{"formula": "initially bare Si(111), with adatoms and rest atoms (2×2), after adsorbing 7.8 I per nm²", "case": "1.53 nm² cell", "xc": "r2SCAN+rVV10", "remark": "a rebuilt layer, which a real surface needn't reach; this method missed its lab check on level shifts", "ΔE_vac vs. the unmodified surface (referenced to the potential deep in the slab) [eV]": 0.24}